{"compound": "TiNb2Cu", "space_group": "P4mm, #99", "system": "Ti-site vanadium, 1 in 8", "method": "BEEF-vdW", "remark": "doubtful: it includes the strain energy of another functional's geometry", "substitutional energy [eV]": 0.41}